Calculated properties

(110)-oriented B2 RuAl surface, 6.4 Å film / DFT (PBE) / surface energy 2.2 J/m²
rubidium fluorosulfite (RbSO2F) in P21/m, (001) face, 6.8 Å film / PET-OMat-S (machine-learned potential) / surface energy 0.1 J/m²
(001)-oriented bcc chromium surface, 7.0 Å film / DFT (r2SCAN) (remark: doubtful: it includes the strain energy of another functional's geometry) / surface energy 1.9 J/m²; vs experimental value: Cr (bcc, Im-3m): mean surface energy = 2.2 J/m²
(11-20)-oriented LuLa3O6 surface in P3m1, 7.7 Å film / MACE-MPA-0 (machine-learned potential) / surface energy 0.9 J/m²
(100)-oriented Ga3As2Sb surface in Imm2, 8.3 Å film / PET-OMat-S (machine-learned potential) / surface energy 0.5 J/m²
(001)-oriented Cu3PdAs2 surface in P-4m2, 17.7 Å film / DFT (LDA) / surface energy 1.0 J/m²
titanium nitride (TiN), (110) face, 9.0 Å film / PET-OMAD-S (machine-learned potential) / surface energy 3.0 J/m²
Mg5ZnO6 in C2/m, (100) surface, 13.6 Å film / rigid-ion Morse (force field) / surface energy 2.0 J/m²
(11-20)-oriented ZrSrO2 surface in R3m, 3.6 Å film / DFT (PBEsol) / surface energy 0.5 J/m²
PtNi4Al5 in P4/mmm, (110) surface, 6.1 Å film / PET-OMat-S (machine-learned potential) / surface energy 1.4 J/m²
iridium (Ir), (110) face, 12.2 Å film / r2SCAN+rVV10 (remark: doubtful: it includes the strain energy of another functional's geometry) / surface energy 3.5 J/m²
(11-20)-oriented 3R-RhCuO2 surface, 9.2 Å film / DFT (r2SCAN) / surface energy 1.5 J/m²